Simulation summary

compound; space group; case; method; remark; formation energy E_f [eV]
Al5InN6; P2/m; neutral Al vacancy (site 2 of 3), 24-atom cell, from the pure elements; DFT-LDA; doubtful: it includes the strain energy of another functional's geometry; 7.4